Simulation summary

La4O5Se [C2/m] was studied in PBE, where its E_form equals -3.15 eV/atom.

Within r²SCAN+U, KFe3O6 [P6322] is found to have an E_form of -1.47 eV/atom.

Within r²SCAN+rVV10, triclinic BaSbO₂(OH)₃ [P1] is found to have an E_form of -1.74 eV/atom.

Within r2SCAN, VW2CrB6 [Amm2] is found to have an E_form of -0.47 eV/atom.

hexagonal lithium copper phosphide Li₂CuP [P6₃/mmc] was studied in PBE, where its E_form equals -0.58 eV/atom.

tetragonal lithium copper molybdenum oxide LiCuMoO₄ [I4̄] was studied in PBE, where its E_form equals -1.70 eV/atom.

As measured, LiPO3 (monoclinic, P2/c) has a formation enthalpy of -1254.8 kJ/mol (298 K). Within HSE06, tetragonal LiPO₃ [I4̄2d] is found to have an E_form of -2.35 eV/atom.

cubic zirconium ruthenium boride ZrRu₂B [Fm3̄m] was studied in r2SCAN, where its E_form equals 0.02 eV/atom.

Within r²SCAN+rVV10, orthorhombic rubidium magnesium iodide RbMgI₃ [Pnma] is found to have an E_form of -1.43 eV/atom.

tetragonal intermetallic LaMnTl [P4/nmm] was studied in r2SCAN, where its E_form equals -0.30 eV/atom.

Ba2Fe4Cr2O11 [R-3c] was studied in r²SCAN+U, where its E_form equals -2.22 eV/atom.

Within r²SCAN+U, BaFe2(AsO4)2 [P1] is found to have an E_form of -1.92 eV/atom.

cubic zirconium hydride ZrH [P4̄3n] (spin polarization neglected) was studied in r2SCAN, where its E_form equals -0.42 eV/atom.

orthorhombic barium gadolinium nickel oxide BaGd₂NiO₅ [Immm] was studied in r²SCAN+U, where its E_form equals -3.06 eV/atom.

hexagonal intermetallic Gd₃Sc₂Sn₃ [P6₃/mcm] was studied in r2SCAN, where its E_form equals -0.79 eV/atom.

Within r²SCAN+rVV10, monoclinic CuTeCl [C2] is found to have an E_form of -0.41 eV/atom.

cubic intermetallic TiCo₂Zn [Fm3̄m] was studied in PBE, where its E_form equals -0.35 eV/atom.

Within PBE, monoclinic intermetallic V₃ReOs₂Be₂ [C2] is found to have an E_form of -0.27 eV/atom.

Within r2SCAN, orthorhombic YSiF [Cmcm] is found to have an E_form of -2.33 eV/atom.

FeVO3(OH) [Cc] was studied in r²SCAN+U, where its E_form equals -1.87 eV/atom.

MgBe4CN2 [R-3m] was studied in PBE, where its E_form equals -0.72 eV/atom.

Within r2SCAN, orthorhombic magnesium manganese hydride Mg₂MnH₇ [Pmmn] is found to have an E_form of -0.21 eV/atom.

trigonal Be₂AsO₂ [P3] was studied in r²SCAN+rVV10, where its E_form equals -2.23 eV/atom.

Within r²SCAN+rVV10, monoclinic rubidium iron scandium oxide Rb₂FeScO₄ [Pc] is found to have an E_form of -2.35 eV/atom.